Simulation summary

La2Co2Pb3GeSi2 [C2, No. 5] by GGA-PBEsol -> formation energy -0.38 eV per atom